compound; symmetry; system; method; energy relative to the unstrained cell [meV/atom]; mean in-plane stress, positive in tension [GPa]
V₅S₈; No. 12; +1.5% (100) biaxial strain; MACE-MPA-0 (machine-learned potential); 3.170; 2.012